Simulation summary

r²SCAN gives scandium-doped AlN, hexagonal BN-like polymorph with planarity enforced, 37.5% cation-site doping (stress-free, one quasi-random Al30Sc18N48 cell) (remark: not checked against measurements) an energy relative to the wurtzite phase of 66.5 meV per formula unit.
r²SCAN predicts that erbium-doped GaN, hexagonal BN-like polymorph with planarity enforced, 4.17% cation-site doping (stress-free, one quasi-random Ga46Er2N48 cell) (remark: not checked against measurements) has an energy relative to the wurtzite phase of 461.3 meV per formula unit.
HSE06 on r²SCAN+rVV10 geometries gives zinc blende AlN co-doped with 8.33% Zn and 8.33% Ti on the cation sites (stress-free, one quasi-random Al40Zn4Ti4N48 cell) (remark: not checked against measurements) an energy relative to the wurtzite phase of 33.3 meV per formula unit.
GGA-PBEsol predicts that Y-doped rocksalt AlN with 8.33% of the cation sites substituted (stress-free, one quasi-random Al44Y4N48 cell) (remark: the same calculation in r2SCAN+rVV10 missed its lab check) has an energy relative to the wurtzite phase of 242.3 meV per formula unit.
r²SCAN+rVV10 gives layered hexagonal phase of AlN containing zinc at 16.7% and hafnium at 16.7% of the cation sites, constrained to stay flat (stress-free, one quasi-random Al32Zn8Hf8N48 cell) (remark: not checked against measurements) an energy relative to the wurtzite phase of 161.1 meV per formula unit.
GGA-PBEsol predicts that layered hexagonal phase of AlN containing zinc at 8.33% and zirconium at 8.33% of the cation sites, constrained to stay flat (stress-free, one quasi-random Al40Zn4Zr4N48 cell) (remark: not checked against measurements) has an energy relative to the wurtzite phase of 155.0 meV per formula unit.
r²SCAN+rVV10 gives zinc blende ZnO co-doped with 8.33% Li and 8.33% Ga on the cation sites (stress-free, one quasi-random Zn40Li4Ga4O48 cell) (remark: not checked against measurements) an energy relative to the wurtzite phase of 0.6 meV per formula unit.
HSE06 on r²SCAN+rVV10 geometries gives Hf-doped layered hexagonal Al0.75Sc0.25N with charge-compensating cation vacancies (Hf on 18.8%, vacancies on 6.25% of cation sites), layers held flat (stress-free, one quasi-random Al24Sc12Hf9N48 cell) (remark: not checked against measurements) an energy relative to the wurtzite phase of 21.6 meV per formula unit.